Task: estimate the r²SCAN result for the V_Al–N complex in Al1 C1 Ti2 [P6₃/mmc] (remark: not checked against measurements).
Answer: log10 of the vacancy concentration per host atom required to trap 50% of the N at 100 °C -3.3, log10 of the vacancy concentration per host atom required to trap 50% of the N at 400 °C -2.5 and log10 of the vacancy concentration per host atom required to trap 50% of the N at 800 °C -2.0